1. single Sb atom adsorbed at the B step edge (triangular microfacet) of Rh(111): PBEsol nearest-neighbour distance to Rh at the foot of the step 2.64 Å, q_B at the foot of the step 0.43 e, magnitude of the Hirshfeld spin moment at the step's foot 0.00 μ_B